[r2SCAN+rVV10] C₃H₅AuClN in P2₁/m: computed band gap = 4.1 eV
[AM05] Hf2CrMoN2 in Amm2: density of states within about 0.2 eV of the Fermi level = 0.764 states/eV per atom, largest spin moment on one atom = 1.671 μB